{"formula": "SiP2S6", "sg": "R3", "xc": "r2SCAN+rVV10", "remark": "without LO-TO splitting", "highest phonon wavenumber at q = 0 (without LO–TO splitting) [cm^-1]": 573}
{"formula": "GaRhTiMg", "sg": "F-43m", "xc": "r2SCAN", "remark": "signs depend on the cell's orientation", "second-order NLO tensor element d14 [pm/V]": 28.6}